AlNi2Cr (space group P42/mmc) by PBEsol -> magnetization M 0.74 Bohr magnetons per atom
InB3N4 (space group Cm) by rev-vdW-DF2 -> average In-site bond length (4 nearest neighbors) 2.119 Å